DFT results

1. Si3B2C4S in I-4m2: r2SCAN average volume per atom 9.8 Å³ per atom
2. LaOI in P4/nmm: r²SCAN+D4 density 5.83 g cm⁻³, E$_{compound}$ − E$_{competing}$ phases -180 meV/atom